DFT results

| crystal | symmetry | functional | remark | energy of formation [eV/atom] |
|---|---|---|---|---|
| Pd2NiSi6 | P-3m1 | PBE | - | -0.22 |
| CuZn3O4 | Amm2 | PBE | - | -1.15 |
| ScCdInO4 | R3m | LDA | - | -2.34 |
| La2NiAlO6 | P4/mmm | PBE | doubtful: it includes the strain energy of another functional's geometry | -2.85 |